Simulation summary

## Cu at the Σ = 5 (210)[001] symmetric tilt grain boundary in bcc Mo, 1.13 solute atoms per nm²
r2SCAN meta-GGA results
remark: this method missed its lab check
lowest segregation energy E_seg,min with respect to the most stable solute site in bulk Mo (negative if bound): -1.05 eV